The Mg_C defect in carbon (C) [Fd-3m, no. 227] (total spin moment of 3 μB in the +1 charge state and 2 μB in the 0 charge state) was studied in DD-r2SCAN (remark: such barriers missed their lab check, and real ones can be far lower), where its Marcus barrier for valence-band hole capture by the 0 charge state equals 2.41 eV.
Within HISS, the Zn_In defect in bixbyite indium(III) oxide [Ia-3, no. 206] (indium site having 6 oxygen neighbours, mean distance 2.19 Å, excess of spin-up over spin-down worth 2 μB at charge +1 and 1 μB at charge 0) (remark: the same atoms are lower as another defect; the carrier changes its orbital on the way; such barriers missed their lab check, and real ones can be far lower) is found to have an electron capture barrier from Marcus theory (initial charge state +1) of 0.35 eV.
Within DFT (r2SCAN), Mg_Ga-V_N in wurtzite gallium nitride [P6_3mc, no. 186] (total spin moment of 1 μB in the +1 charge state and 0 μB in the 0 charge state) (remark: one charge is never the lowest (negative U); from an extrapolated curve; such barriers missed their lab check, and real ones can be far lower) is found to have an electron capture barrier from Marcus theory (initial charge state +1) of 0.55 eV and a Marcus barrier for valence-band hole capture by the 0 charge state of 0.09 eV.
Within DFT (r2SCAN), Zn_Si-Zn_Si in silicon-I (total spin moment of 2 μB in the 0 charge state and 1 μB in the -1 charge state) (remark: the spin is unsure; a lower electronic state was found; such barriers missed their lab check, and real ones can be far lower) is found to have a Marcus barrier for valence-band hole capture by the -1 charge state of 0.15 eV.
Within DD-r2SCAN, As_Si-V_C in 4H-silicon carbide (hexagonal Si site plus cubic (k) C site, M(q = 0) = 1 μ_B, M(q = -1) = 0 μ_B) (remark: the carrier moves to other atoms on the way, and a lower barrier may exist; such barriers missed their lab check, and real ones can be far lower) is found to have a Marcus barrier for valence-band hole capture by the -1 charge state of 1.81 eV.
Within DFT (r2SCAN), Na on Al's site in wurtzite AlN [P63mc] (net spin 3 μB at charge +1 and 2 μB at charge 0) (remark: the spin is unsure; such barriers missed their lab check, and real ones can be far lower) is found to have a Marcus barrier for valence-band hole capture by the 0 charge state of 0.00 eV.
The V_As defect in B3 aluminum arsenide (total spin moment of 0 μB in the +3 charge state and 1 μB in the +2 charge state) was studied in DD-r2SCAN (remark: one charge is never the lowest (negative U); other motions may carry the capture; such barriers missed their lab check, and real ones can be far lower), where its electron capture barrier from Marcus theory (initial charge state +3) equals 0.84 eV.
Within hybrid DFT (HSE06), the Hg_Ge defect in rutile germania [P4_2/mnm, no. 136] (total spin moment of 2 μB in the 0 charge state and 1 μB in the -1 charge state) (remark: such barriers missed their lab check, and real ones can be far lower) is found to have an electron capture barrier from Marcus theory (initial charge state 0) of 0.49 eV, a classical hole capture barrier at charge -1 from the configuration coordinate diagram of 0.26 eV and a Marcus barrier for valence-band hole capture by the -1 charge state of 0.21 eV.